First-principles data

hexagonal Y₆IrSi₂ (P-62m) | r²SCAN | ρλ along the worst axis: 47.0 ×10⁻¹⁶ Ω m² | degree of transport spin polarisation: 35 %
SrCu6As4 (I4/mmm) | r²SCAN | ρλ along the worst axis: 20.2 ×10⁻¹⁶ Ω m²
orthorhombic Mg₆MnPt₅ (Immm) | r²SCAN | ρλ along the worst axis: 22.6 ×10⁻¹⁶ Ω m² | degree of transport spin polarisation: 33 %
tetragonal ScFe₄P₂ (P4₂/mnm) | r²SCAN | ρλ along the worst axis: 19.5 ×10⁻¹⁶ Ω m² | degree of transport spin polarisation: 25 %
orthorhombic BaCu₄As₂ (Cmmm) | r²SCAN | ρλ along the worst axis: 35.1 ×10⁻¹⁶ Ω m²
monoclinic Pd₄Pt₃Zn₂ (C2/m) | r²SCAN | ρλ along the worst axis: 19.4 ×10⁻¹⁶ Ω m²
orthorhombic Cu₆Au₅Ge (Immm) | r²SCAN | ρλ along the worst axis: 15.9 ×10⁻¹⁶ Ω m²
monoclinic Ca₄Pd₄Ga₃ (C2/c) | r²SCAN | ρλ along the worst axis: 31.8 ×10⁻¹⁶ Ω m²